We ran PET-OMat-S (machine-learned potential) on the tantalum boride Ta3B4 [#71] and found that its formation energy is -0.77 eV per atom. We ran r²SCAN on the tin silicide SnSi5 [#156] and found that its density is 3.207 g/cm³, its mean distance to the nearest neighbour is 2.388 Å, its lattice constant a is 3.978 Å, its lattice constant c is 9.791 Å and its mean distance from the Sn site to its 4 nearest neighbours is 2.532 Å. When the Hf-V-Mo compound Hf2VMo2 [#166] is calculated with PET-MAD-S 1.6 (machine-learned potential), the shear modulus (Hill average) is 53.93 GPa, the Young's modulus (Hill average) is 145.2 GPa, the elastic constant C11 is 225.2 GPa, the elastic constant C12 is 131.4 GPa, the elastic constant C13 is 112.9 GPa and the elastic constant C33 is 251.2 GPa. When Co3NCl2I [#6] is calculated with rVV10 (remark: doubtful; without LO-TO splitting), the highest zone-center phonon is 628 cm⁻¹. When InAl2PAs2 [#44] (at 2 GPa) is calculated with HSE06, the calculated smallest direct gap is 2.539 eV. We ran PBEsol on ordered Cs0.5K0.5InO [#8] and found that its lowest optical phonon at the zone centre (negative if imaginary) is 54.69 cm⁻¹. When the W-Ru compound W3Ru5 [#187] is calculated with PET-OMAD-S (machine-learned potential), the formation energy is 0.08 eV per atom. When MgCd2HgTe4 [Pm] is calculated with PBEsol+SOC, the calculated smallest direct gap is 0.176 eV. When Al3NP2 [#115] (+3% uniaxial strain along [001]) is calculated with r²SCAN, the volume is 16.6 Å³ per atom. We ran r²SCAN on Mg2Hg2ZnS5 [R3m] (on the lattice of Cd2Hg2ZnS5) and found that its lowest optical phonon at the zone centre (negative if imaginary) is 22.61 cm⁻¹. We ran LDA on the lanthanum copper tin selenide La3CuSnSe7 [#173] and found that its volume is 25.0 Å³ per atom. When the Ag-Au compound Ag3Au [#194] is calculated with PBEsol, the volume is 16.8 Å³ per atom.